According to DD-RSH-CAM, Zr at the Al position in Al₃InAs₄ (P-43m, cubic) (chemically ordered alloy) has a nearest-neighbour Zr–As distance, charge state +1 of 2.59 Å, a displacement of Zr from the lattice site in charge state +1 of 0.02 Å, a nearest-neighbour Zr–As distance, charge state -1 of 2.63 Å and a displacement of Zr from the lattice site in charge state -1 of 0.05 Å.
According to DFT-HSE06, P at the S position in zinc-blende ZnS (M_tot = 1 μ_B at q = +2, M_tot = 0 μ_B at q = +1) (remark: one charge is never the lowest (negative U); such values missed their lab check) has an effective vibrational quantum ħΩ at charge +2 along the generalized coordinate Q between charge states +2 and +1 of 13 meV, an E(q = +1, Req of q = +2) − E(q = +1, Req of q = +1) of 0.73 eV, a SHR in charge state +1, from the geometry of charge state +2 of 37, an effective vibrational quantum ħΩ at charge +1 along the generalized coordinate Q between charge states +2 and +1 of 18 meV and a free-to-bound emission linewidth at 0 K (electron capture in charge state +2) of 0.27 eV.
At the binary-encounter-Bethe (BEB) theory on G0W0 levels//ωB97X-D3(BJ) level, gaseous Ti(OtBu)3 (name: tris(tert-butoxo)titanium) (remark: not checked against measurements) shows a total electron impact ionisation cross-section at 50 eV of 41.9 Å², a total electron impact ionisation cross-section at 70 eV of 44.7 Å², a total electron impact ionisation cross-section at 100 eV of 43.8 Å², a total electron impact ionisation cross-section at 200 eV of 35.1 Å², a total electron impact ionisation cross-section at 500 eV of 20.8 Å² and a total electron impact ionisation cross-section at 1000 eV of 12.6 Å².
At the RPBE on rescaled rev-vdW-DF2 geometries level, fluorine ingress at the (111) face of molybdenum (1.9 F/nm², most stable site at depth ≤ 2.15 Å → most stable site at 2.15–4.3 Å depth) (remark: not checked against measurements) shows an overall energy barrier without zero-point correction of 0.71 eV.
According to PBEsol on rescaled r²SCAN geometries, an unsupported nanowire of diameter 1.71 nm with its axis along [100], made of NbP (I4₁md, tetragonal) (48 atoms per unit cell, composition Nb₂₄P₂₄) (remark: this method missed its lab check on elements' work functions) has a work function of 4.19 eV.
At the LAK on r²SCAN geometries level, an H atom (of a hydroxyl; nearest O at 0.970 and 2.21 Å; its O has Ga at 1.96 Å (which has 6 O), Zn at 2.07 Å (4 O)) at interstitial H (charge -1; as a hydroxyl; nearest metals Ga at 2.4 Å, Ga at 2.6 Å, Zn at 2.6 Å, Zn at 2.8 Å and Zn at 3.0 Å) in amorphous GaZnO_x (Ga/Zn = 1/2) (remark: such values missed their lab check, which had only other elements; a learned potential made the glass; metals trap two of the electrons, and in HSE06 such forms are almost never as stable as charge +1) shows a ²H C_Q of 0.286 MHz and an electric field gradient asymmetry parameter of 0.02.
At the HISS level, interstitial W in alpha-Al2O3 (R-3c) (net spin 1 μB at charge +5 and 0 μB at charge +4) (remark: one charge is never the lowest (negative U); the same atoms are lower as another defect; it has rearranged away from the named sites; a lower electronic state was found; an unsure charge correction; one vibration describes it poorly; such values missed their lab check) shows a SHR in charge state +5, from the geometry of charge state +4 of 43, an effective vibrational quantum ħΩ at charge +5 along the generalized coordinate Q between charge states +5 and +4 of 42 meV, a SHR in charge state +4, from the geometry of charge state +5 of 31, an effective vibrational quantum ħΩ at charge +4 along the generalized coordinate Q between charge states +5 and +4 of 46 meV, a free-to-bound emission linewidth at 0 K (electron capture in charge state +5) of 0.53 eV and an emission linewidth at 0 K for hole capture by the +4 charge state of 0.61 eV.
At the DD-PBE0 on HSE06 geometries level, N on O's site next to N on O's site in rutile GeO2 (P42/mnm) (charge 0, spin 1, about C2h symmetry, nucleus: O with 3 Ge at 1.86 to 1.91 Å, 2.89 Å from the atom with the most spin, mean of 4 alike) shows a ¹⁷O isotropic hyperfine coupling constant of 1.38 MHz, a ¹⁷O anisotropic HFCC A_aniso (A∥ = A_iso + 2A_aniso) of 0.15 MHz, a ¹⁷O quadrupolar coupling constant CQ of 7.83 MHz and a spin density integrated over the atom's Voronoi cell of -0.004 electrons.